Calculated properties

HISS gives a Se atom occupying an O lattice site (Se_O) in monoclinic ZrO2 in P21/c (O site, CN = 3 (Zr), d_avg = 2.09 Å, M = 0 μB (q = +2), 1 μB (q = +1), metastable at q = +2) (remark: it has rearranged away from the named sites; one charge is never the lowest (negative U); this method missed its lab check) a charge-state transition level (2+/+) referenced to the VBM of 3.29 eV and a charge-state transition level (2+/+) under the CBM of 2.85 eV.

r2SCAN molecular dynamics predicts that the recoil ejection of SiCl(OH) from the surface of reconstructed amorphous SiO2 with OH, plus 1.4 HCl per nm² (SiCl(OH) given 17.84 eV along the outward surface normal as one unit, bound by 2 Si-O bonds, Si 2.65 Å beneath the top atom, 1.45 nm² cell, T = 0 K, one MD run, leaving fragment counted as the kicked atoms and any ligands that stayed on them, without those that detached) (remark: may be off, as the trajectory didn't conserve energy well; a learned potential made the glass) has a F_max, restoring force on the departing fragment of 9.31 eV/Å and a height of the departing fragment above its starting position at the greatest restoring force of 1.00 Å.

r2SCAN gives an O atom (bonded to 3 Ga; 3.31 Å from the defect) at an O vacancy (charge +2; the missing O was bonded to 3 Ga; nearest metals Ga at 2.2 Å, Ga at 2.6 Å, Ga at 2.9 Å, Ga at 3.1 Å and Ga at 3.1 Å) in amorphous ternary oxide containing indium and gallium in a mole ratio of 1 to 5 (remark: such values missed their lab check; a learned potential made the glass) a C_Q(¹⁷O) of 5.19 MHz and an electric-field-gradient (EFG) asymmetry η of 0.37.

DD-PBE0 on HSE06 geometries predicts that the Hf-Zr pair (Hf_Al–Zr_Al) in alpha-Al2O3 (charge -1, spin 1/2, about C1 symmetry, nucleus: Al with 6 O at 1.82 to 1.99 Å, 3.5 Å from the atom with the most spin) has a ²⁷Al C_Q of -4.14 MHz and a Voronoi spin population of the atom of 0.005 electrons.

r2SCAN predicts that the Pt-Se pair (Pt_Si–Se_Si) in Si (ground-state configuration in each charge state) has an Ω_rel for q = +2 with E_F at the valence-band maximum of 3.2 Å^3, a defect relaxation volume in charge state +2 at E_F = E_CBM of -2.5 Å^3, a gradient of formation energy against tensile biaxial strain, (001) plane, charge +2, p-type limit (E_F at VBM) of -25 meV/%, a minimum ∂E_form/∂ε over orientations, uniaxial tension along [110] with lateral relaxation, charge state +2, Fermi level at E_v of -73 meV/% and a maximum strain derivative of the defect formation energy over orientations, uniaxial tension along [110], charge state +2, Fermi level at the VBM of 50 meV/%.

RPBE//rev-vdW-DF2 gives the overall reaction ZrCl4(g) + 2 Si2H6(g) = ZrSi2(s) + 2 SiCl2(g) + 6 H2(g) (remark: this method missed its lab check, putting depositions too far uphill) a ZPE-uncorrected reaction energy (electronic energies only) of 3.20 eV, a free energy change of the reaction at 200 °C, 1 bar of each gas of 0.26 eV, a free energy change of the reaction at 300 °C, 1 bar of each gas of -0.29 eV and a free energy change of the reaction at 400 °C, 1 bar of each gas of -0.84 eV.

r2SCAN+rVV10 predicts that polar orthorhombic (Pca21) ZrO2 with uncompensated vacancies on 1.56% of the O sites (clamped to the polar phase's (111) plane at +2% biaxial strain, in its own lowest orientation, Zr32O63 cell) (remark: not checked against measurements) has an energy relative to the polar orthorhombic Pca2_1 film of 0.0 meV per formula unit.

transition-state theory on HSE06-D3(BJ)//r2SCAN+rVV10 predicts that the reaction AlCl3(g) → AlCl2* + Cl* (dissociative adsorption; AlCl2 goes to the N atom and Cl to the Ga atom) at two top atoms that face each other across a trough (bare Ga and bare N) on clean (10-10) surface of GaN (surface supercell of 1.32 nm²) (remark: r2SCAN+rVV10 missed its lab check on barriers) has a log₁₀ of the first-order rate constant for reaction from the adsorbed state, in s⁻¹, at 700 °C of 11.0, a log₁₀ of the first-order rate constant for reaction from the adsorbed state, in s⁻¹, at 900 °C of 11.2 and a log₁₀ of the first-order rate constant for reaction from the adsorbed state, in s⁻¹, at 1100 °C of 11.4.

optB86b-vdW on r2SCAN geometries predicts that vanadium hopping between interstitial positions in NiSi in Pnma (short axis b, intermediate axis a, long axis c) (remark: not checked against measurements) has an energy barrier for migration parallel to [010] of 2.50 eV, an upper bound on the migration barrier within the (001) plane of 2.58 eV, an upper limit on the migration energy for diffusion in all three dimensions of 2.64 eV, a solution energy at the highest saddle point, relative to bulk V of 4.24 eV, a ΔE (true interstitial − most stable form, on a host atom's site) of 1.73 eV and an activation energy for migration as a true interstitial, with no stop on a host atom's site of 0.85 eV.

HSE06 (relaxed in HSE06) predicts that H interstitial in amorphous In-Ge-O (In:Ge = 5:1) (number of atoms: 155, sample index: 5, Fermi level: CBM, reference: ½H2) (remark: a learned potential made the glass; not checked against measurements; includes a lasting rearrangement of the glass) has a defect formation energy at the lowest-energy site (q = -1, OH beside two trapped electrons) of -0.18 eV.

r2SCAN+rVV10 gives the band of the C-C stretch of CH2 bonded to C and two Ru (mixed with the scissor of CH2 bonded to C and two Ru; one mode per cell) at the reacting site after the step Et* → CH2=CH2* + H* (earlier: Et is adsorbed alone) on uncovered (0001) face of ruthenium (simulation cell of 1.0 nm²) (remark: the product may have lower forms) a d_avg of the bonds involved in the stretching mode of 1.449 Å, a longitudinal interatomic force constant (Cartesian IFC) of the bond of 25.2 eV/Å² and a contribution of the assigned motion to the band of 57 %.

r2SCAN+rVV10 predicts that the reaction O-H* + O-ZnMe* → (O)2Zn* + CH4 (later ligand exchange; following O-H* + ZnMe2 → O-ZnMe* + CH4; the grafted Zn is bonded to one O and one OH of the surface) on hydroxylated wurtzite ZnO(0001), with 5.6 bridging OH per nm² (simulation cell of area 1.08 nm²) (remark: the polar slab has an unscreened field; charges from the smooth valence density) has an effective Bader charge at the TS geometry of the O atom taking part in the reaction of -1.23 e, an effective Bader charge at the TS geometry of the H atom taking part in the reaction of 0.37 e, an effective Bader charge at the TS geometry of the Zn atom taking part in the reaction of 1.19 e and an effective Bader charge at the TS geometry of the C atom taking part in the reaction of -0.29 e.

HSE06 on r2SCAN geometries gives an O atom (bonded to 2 Ga and 1 Zn; 3.69 Å from the defect) at an O vacancy (charge +2; the missing O was bonded to 2 Ga and 1 Zn; nearest metals Zn at 1.5 Å, Ga at 2.1 Å, Ga at 2.9 Å, Zn at 3.1 Å and Ga at 3.3 Å) in amorphous Ga-Zn oxide (Ga:Zn = 1:1) (remark: such values missed their lab check; a learned potential made the glass; includes a lasting rearrangement of the glass) a C_Q(¹⁷O) of 5.31 MHz.

ωB97M-V/SMD//B3LYP-D4 with no outer waters gives the [Ga(C7H6N2)(OH)(H2O)4]²⁺ complex in water (octahedral, singlet, ligand bound by 1 ring N, protonated at ring N; ligand, in any protonation state: benzimidazole) a Wiberg bond order of the Ga–N(ring) bond of 0.48, a Wiberg bond index (WBI) between Ga and the hydroxo ligand of 0.68, a WBI_min(Ga–OH2) of 0.33 and a largest Ga–water Wiberg bond order of 0.35.

r2SCAN+rVV10 gives SiH3(NMe2) adsorbed on 4H-SiC(000-1), with one H on each top C atom (coverage 1.02 per nm², intact) (remark: not checked against measurements) an electronic adsorption energy ΔE_ads, exothermic negative of -0.39 eV.

r2SCAN+rVV10 gives the ligand transfer F* + HI → I* + HF, which hands I to a top La atom (originally bonded to 9 F) on (0001) facet of LaF3 (cell area 1.33 nm²) (remark: not checked against measurements; other bonds change too) an E_ads before reaction (negative = bound) of -0.38 eV, an energy of the separated products relative to the separated reactants of -0.15 eV, a reaction energy from the separated reactants to the adsorbed products, before desorption of -0.71 eV and a ΔE_des of the gaseous product of 0.56 eV.